| Formula | System | Method | Length of the new germanium–fluorine bond in the reaction product [angstrom] | Length of the new germanium–hydrogen bond in the reaction product [angstrom] |
|---|---|---|---|---|
| (2×1) Ge(100) with one hydrogen atom chemisorbed on each atom of the surface dimers | etch step (*Ge)2(*GeH)GeBr + HF(g) → (*Ge)2GeBrF + *GeH2 (HF breaking the Ge-Ge dimer bond), 1.28 nm² cell | r2SCAN+rVV10 | 1.77 | 1.52 |